DFT results

Task: estimate the r²SCAN+rVV10 result for CrRuO₅ (Immm).
Answer: ΔEf -1.34 eV per atom

Q: What does DFT (r2SCAN) give for Mn₃Rh₃Si₂B (P6̄2m)?
A: The crystallographic density Dx is 7.93 g/cm³, the energy above the convex hull of competing phases is 70 meV/atom, the cohesive energy is 5.22 eV per atom and the DOS at EF is 0.36 per eV per atom.

Task: estimate the r²SCAN+rVV10 result for AsTeCl(1 0 2) (Pnma).
Answer: E_surf 0.30 J/m^2

Q: What does DFT (r2SCAN) give for Ti₃CdB₄ (P6̄m2)?
A: The bulk modulus B0 is 171 GPa.

Q: What does DFT (r2SCAN) give for Fe₂GaAl (I4/mmm)?
A: The ΔEf is -0.13 eV per atom.

Q: What does DFT (r2SCAN) give for B₆Se(112̄3) (R3̄m)?
A: The E_surf is 1.78 J/m^2.

Q: What does r²SCAN+rVV10 give for Ni₂MoSe₅ (P3̄)?
A: The ΔEf is -0.46 eV per atom.

Q: What does DFT (r2SCAN) give for ScW₂Ge (P1̄)?
A: The crystallographic density Dx is 11.49 g/cm³, the energy above the convex hull of competing phases is 80 meV/atom, the cohesive energy is 6.33 eV per atom and the DOS at EF is 0.42 per eV per atom.

Q: What does r²SCAN+rVV10 give for MnCH₃PO₃·H₂O (Pnma)?
A: The net spin moment is 0.00 μB per atom.

Task: estimate the DFT (r2SCAN) result for MnFeSi₅ (P4/nmm).
Answer: crystallographic density Dx 4.54 g/cm³, energy above the convex hull of competing phases 126 meV/atom, cohesive energy 4.56 eV per atom and DOS at EF 0.27 per eV per atom

Task: estimate the r²SCAN+DMFT at 600 K with a fixed double counting, paramagnetic result for FeCo₃Ni₃B₃ (P6₃mc) (double counting: fixed, bands: r2scan, kelvin: 600).
Answer: paramagnetic DMFT band gap 0.0 eV, largest dynamically screened local magnetic moment along a single axis in the paramagnetic phase (DMFT) 0.96 μB and largest equal-time local moment along one axis in DMFT 1.93 μB

Q: What does r²SCAN+rVV10 give for TiMn₃RuP₄ (P2₁/m)?
A: The atomic volume is 12.4 Å³/atom.